Computed values

Sc3PbB5 (space group P-6m2) was studied in r2SCAN, where its formation energy equals -0.76 eV per atom. Within r²SCAN+rVV10, Cs3Ga2BTe2S4 (space group C2/c) is found to have a magnetic moment of 0.00 μB per atom. Within r2SCAN, a (213̄1)-oriented surface of MgTi₆Ru₇ (space group No. 148) is found to have a surface energy of 2.80 J/m². Cs₂Ag₂SnTe₂S₂ (space group No. 15) was studied in r²SCAN+rVV10, where its formation energy equals -0.71 eV per atom. LiAgZn₄Al₂O₈ (space group No. 14) was studied in r2SCAN, where its bulk modulus equals 127 GPa. Within the study of adsorption in HSE06+D4 (starting from r²SCAN+rVV10's structures), the (010) surface of Ag2MoO4 (space group Cmcm) (slab: large) is found to have an adsorption energy of CO by HSE06+D4 of -0.41 eV. Within r²SCAN+rVV10, BiScSe₃ (space group No. 62) is found to have a magnetic moment of 0.00 μB per atom. TaWSi₃P (space group No. 38) was studied in r2SCAN, where its formation energy equals -0.33 eV per atom. Within r²SCAN+rVV10, Sr₂Bi₂W₃SiO₁₆ (space group No. 81) is found to have a density of 7.29 g/cm³, an energy above competing phases of 47 meV/atom and a cohesive energy of 6.03 eV/atom. TiW₂N₃ (space group No. 190) was studied in r2SCAN, where its volume equals 9.9 Å³ per atom. Nb5S6F6 (space group C2/c) was studied in r²SCAN+rVV10, where its formation energy equals -2.10 eV per atom. Within r2SCAN, Ir₄Cu₂Ga₉ (space group No. 116) is found to have a formation energy of -0.30 eV per atom. Within r2SCAN, Ca₃YO₄ (space group No. 123) is found to have a shear modulus of 87 GPa and a Young's modulus of 213 GPa. Within r²SCAN+rVV10, RbBa2PCl2 (space group P-3m1) is found to have a density of 3.66 g/cm³, an energy above competing phases of 3 meV/atom and a cohesive energy of 4.00 eV/atom. Within r2SCAN, a (001)-oriented surface of AcNi₂As₂ (space group No. 62) (spin polarisation off) is found to have a work function of 3.13 eV. AgSbTeO₆ (space group No. 163) was studied in HSE06, where its calculated band gap equals 1.90 eV. A (0001)-oriented surface of ordered Rb₀.₅Na₀.₅ScO₂ (space group No. 194) was studied in r2SCAN, where its semilocal ionisation energy equals 1.16 eV and its semilocal electron affinity equals -3.05 eV. A (011̄2)-oriented surface of LiBiF₆ (space group No. 148) was studied in band alignment in G0W0 (on r²SCAN's bands), where its ionisation energy by G0W0 equals 13.32 eV and its electron affinity by G0W0 equals 6.22 eV. SrScAlO4 (space group Pnma) was studied in HSE06, where its volume equals 11.3 Å³ per atom. Gd2GeO5 (space group P21/c) was studied in r²SCAN+rVV10, where its bulk modulus equals 128 GPa. A (111̄)-oriented surface of Ba₂SrIn₂O₆ (space group No. 15) was studied in r2SCAN (remark: may be polar), where its surface energy equals 1.03 J/m². Within r2SCAN, HfFeSn (space group No. 216) is found to have a bulk modulus of 111 GPa. A neutral oxygen vacancy defect (Va_O) in β-Li₃VO₄ (O-rich) was studied in r2SCAN, where its formation energy equals 5.66 eV. Within RPBE, a (110)-oriented surface of Heusler Co₂FeSi (slab: large) is found to have an adsorption energy of C by RPBE of 1.77 eV, an adsorption energy of O by RPBE of -0.07 eV and an adsorption energy of C less that of O by RPBE of 1.83 eV.